Within RPBE + transition-state theory with a kT/h prefactor, regular Si–O bond near the interface between amorphous SiO2 and amorphous La2O3 on top of it (2.7 Å into the amorphous SiO2 from interface 1, total charge 0, reaction: Si-O + H2O → Si-OH + H-O) (remark: one path at one site in one model; more than one step, with one saddle converged; not checked against measurements) is found to have a log₁₀ of the forward reaction rate (s⁻¹) including zero-point energy at 125 °C of 9.7, a log₁₀ of the forward reaction rate (s⁻¹) including zero-point energy at 400 °C of 11.3, a log10 of the ZPE-corrected reverse rate constant in s⁻¹ at 125 °C of -8.4 and a log10 of the ZPE-corrected reverse rate constant in s⁻¹ at 400 °C of 0.5.
Within HSE06-D3(BJ)//r2SCAN+rVV10, the reaction AlCl3(CO)* + 3 H* (on O) → Al vacancy holding 3 H + AlCl3(CO)(g) at a top Al atom (originally bonded to 3 O) on clean amorphous Al2O3 surface (surface unit cell of 1.11 nm²) (remark: not checked against measurements; a state may be metastable; one patch of a glass that a learned potential made) is found to have an E_des of the etch product of 2.61 eV.
Within HSE06 on r2SCAN geometries, an In atom (bonded to 6 O; to 5 O without the defect; 3.35 Å from the defect) at an O vacancy (charge +2; the missing O was bonded to 2 In and 1 Zn; nearest metals Zn at 2.0 Å, In at 2.3 Å, In at 2.6 Å, Ga at 3.2 Å and Zn at 3.3 Å) in amorphous indium gallium zinc oxide with an atomic ratio of In:Ga:Zn = 3:1:2 (remark: such values missed their lab check, which had only other elements; a learned potential made the glass) is found to have a ¹¹⁵In quadrupolar coupling constant C_Q of 312 MHz.
Within B2GP-PLYP-D3(BJ)//ωB97X-D3(BJ), the gas-phase dissociative ionization e⁻ + SiMeBr3 → SiMeBr2 + Br⁺ + 2 e⁻ (remark: not checked against measurements) is found to have a thermochemical threshold at 0 K of 15.58 eV.
Within PBEsol on r2SCAN+rVV10 geometries, a (0001) slab in vacuum with 6 cation layers cleaved from bulk wurtzite AlN (space group P6_3mc) (2 by 2 cell, the positive face taking up 2 Cl⁻ and the negative face the same number of H⁺ for every 33 Å²) (remark: not checked against measurements; sensitive to the arrangement of H) is found to have a ΔE_vac (P+ surface minus P− surface) of -0.81 eV.
Within transition-state theory on rev-vdW-DF2//r2SCAN+rVV10, the reaction [C6H5N]H* + RuCp2 → [C6H5N]Ru(C5H5)* + CpH (RuCp2 = bis(cyclopentadienyl)ruthenium) at a full inhibitor layer of aniline (bound by aniline → C6H6N* + ½ H2; 1.9 per nm²) on pristine Ru(0001) (1.57 nm² periodic slab, gas held at 10 Pa) (remark: not checked against measurements; with estimated vibrations) is found to have a log10 of the rate constant from the adsorbed state in s⁻¹ at 250 °C of -9.5.
A Hf atom (bonded to 7 O at 2.02 to 2.79 Å; 4.2 Å into the amorphous HfO2 from the SiO2/HfO2 interface nearest the channel's upper face) in a stack of HfO2/SiO2 on Si(001) (model 2) was studied in r2SCAN ΔSCF on HSE06 geometries (remark: atoms' shifts narrowly missed their lab check; one small model of the interface; a final state kept from drawing electrons into an empty level; the frozen core made Hf's shifts 21% too large in test molecules), where its Hf 4f core-electron binding energy shift (ΔCEBE), with the a-HfO2 interior average set to zero equals 0.34 eV.
Within r2SCAN-D4//ωB97X-D3(BJ), the gas-phase dissociation TeO2F → TeOF + O (remark: not checked against measurements) is found to have a bond cleavage energy at 0 K of 2.67 eV.
Within RPBE-D3//r2SCAN+rVV10, adsorption structure of TaCl5 on bare, non-hydroxylated m-HfO2(-111) (adsorbed without dissociation, 0.76/nm²) (remark: not checked against measurements) is found to have an E_ad (negative values indicate attraction to the surface) of -2.76 eV.
Within r2SCAN with semicore states, a Ga atom (bonded to 4 O at 1.82 to 1.89 Å) in amorphous In-Ga-Zn oxide (In:Ga:Zn = 2:2:1) (defect-free, quenched sample 6) (remark: such values missed their lab check; a learned potential made the glass) is found to have a ⁷¹Ga QCC (C_Q) of 14.0 MHz.
A freestanding 0.78-nm-thick (111)-oriented thin film of ruthenium monoaluminide (RuAl) (Pm-3m) (9-atomic-layer slab, Al termination on both surfaces, ordered F overlayer adsorbed on the upper one at a coverage of 6.5 atoms/nm², 300 K, current ∥ [10-1]) was studied in RPBE on rescaled r2SCAN geometries (remark: not checked against measurements), where its ballistic conductance per unit width equals 5.56 G₀/nm, its area-normalized ballistic conductance equals 0.549 ×10¹⁵ S/m², its area-normalized ballistic conductance relative to bulk equals 0.414, its electrical conductivity normalized to the bulk value for the same constant relaxation time equals 0.226 and its fraction of the adsorbate-free film's ballistic conductance along the same lattice direction equals 1.09.
Within r2SCAN+rVV10//rev-vdW-DF2, the reaction Pt(Cp)* + H* → Pt* + CpH* on Si-terminated PtSi(011) (axes b < a < c) (remark: this method puts whole depositions too far uphill) is found to have a reaction energy with each species adsorbed separately of 0.18 eV.